{"compound": "rutile-type ruthenium(IV) oxide", "system": "-2.4% biaxial strain in the (001) plane", "method": "r²SCAN+rVV10", "N(E) within ~0.2 eV of E_F [states/eV per atom]": 0.440}
{"compound": "L10 TiGa", "space_group": "P4/mmm", "method": "WC", "N(E) within ~0.2 eV of E_F [states/eV per atom]": 0.683, "⟨v_F⟩ [10⁵ m/s]": 4.276}
{"compound": "LaPt₅", "space_group": "P6/mmm", "method": "PBE+SOC", "remark": "doubtful", "N(E) within ~0.2 eV of E_F [states/eV per atom]": 0.717}
{"compound": "Ta5CN4", "space_group": "R-3m", "system": "at 4.5 GPa", "method": "PBEsol", "N(E) within ~0.2 eV of E_F [states/eV per atom]": 0.370}
{"compound": "IrNi₃Ge₂Si₂", "space_group": "Pm", "system": "+3% biaxial strain in the (001) plane, other dimensions held", "method": "PBE", "N(E) within ~0.2 eV of E_F [states/eV per atom]": 0.331, "strain-induced change in total energy [meV per atom]": 26.55, "mean in-plane stress σ_∥ (positive = tensile) [GPa]": 9.598}
{"compound": "PtNi₂Sn", "space_group": "Fm3̄m", "method": "PBE", "N(E) within ~0.2 eV of E_F [states/eV per atom]": 0.615, "⟨v_F⟩ [10⁵ m/s]": 5.529}
{"compound": "Cu₂AuIn₂", "space_group": "P3m1", "system": "+1% biaxial strain in the (10-10) plane", "method": "PBEsol", "N(E) within ~0.2 eV of E_F [states/eV per atom]": 0.254, "strain-induced change in total energy [meV per atom]": 1.576, "mean in-plane stress σ_∥ (positive = tensile) [GPa]": 1.472}
{"compound": "Ce2TeS", "space_group": "P4/mmm", "method": "PBEsol", "remark": "doubtful", "N(E) within ~0.2 eV of E_F [states/eV per atom]": 3.216, "spin polarization near E_F [%]": 62.92}
{"compound": "IrCoAl₂", "space_group": "I4/mmm", "method": "PBEsol", "N(E) within ~0.2 eV of E_F [states/eV per atom]": 0.388}
{"compound": "Zr₄CdAlC₂", "space_group": "P6̄m2", "system": "-1.5% biaxial strain in the (0001) plane", "method": "LDA", "N(E) within ~0.2 eV of E_F [states/eV per atom]": 0.599}
{"compound": "Co2Pd4Ge2Si", "space_group": "Pm", "method": "PBE", "N(E) within ~0.2 eV of E_F [states/eV per atom]": 0.588, "spin polarization near E_F [%]": -48.57, "largest on-site spin moment [μ_B]": 1.186}
{"compound": "TaIrCo₂", "space_group": "P4/mmm", "method": "r²SCAN+rVV10", "N(E) within ~0.2 eV of E_F [states/eV per atom]": 0.593, "⟨v_F⟩ [10⁵ m/s]": 3.600}
{"compound": "ordered Ba₀.₅Sr₀.₅RuO₃", "space_group": "P4/mmm", "method": "PBE", "N(E) within ~0.2 eV of E_F [states/eV per atom]": 0.462, "spin polarization near E_F [%]": -3.06, "largest on-site spin moment [μ_B]": 1.005}
{"compound": "β-nickel monoaluminide", "system": "at 1.5 GPa", "method": "LDA", "N(E) within ~0.2 eV of E_F [states/eV per atom]": 0.393, "⟨v_F⟩ [10⁵ m/s]": 7.270}
{"compound": "corundum-type vanadium(III) oxide", "system": "+3% uniaxial strain along [0001]", "measured": "unstrained V2O3 (R-3c): ordered moment 1.2 μB (for V)", "method": "r2SCAN", "N(E) within ~0.2 eV of E_F [states/eV per atom]": 0.516, "spin polarization near E_F [%]": 100, "largest on-site spin moment [μ_B]": 1.896}
{"compound": "WTaIrPt", "space_group": "Pmm2", "method": "r2SCAN", "N(E) within ~0.2 eV of E_F [states/eV per atom]": 0.642, "⟨v_F⟩ [10⁵ m/s]": 4.314}